Computed values

Formula & Case & Method & Remark & net Bader charge of the fluorine atom in the ground state [e] & q_Bader(F) with the core hole (hole charge included) [e] & Extra electrons in the adsorbate's Bader volumes with the core hole relative to the ground state (overestimate of charge transfer) \\
\hline
pristine (-111) facet of m-HfO2 & F atom (bonded to Hf of the surface) of reacted ClF3 (split into ClF (on O) and 2 × F (on Hf)), adsorbed at an areal density of 0.76/nm² & r2SCAN on r2SCAN+rVV10 geometries & other products may be lower & -0.71 & 0.01 & 0.24 \\
(0001)-oriented α-Al2O3 with its surface hydroxylated to 15.3 bridging OH per nm² & F atom (bonded to Al; accepting 2 H bonds from O) of intact adsorbed AlMe2F, adsorbed at an areal density of 0.73/nm² & r2SCAN on r2SCAN+rVV10 geometries & - & -0.87 & -0.03 & 0.10 \\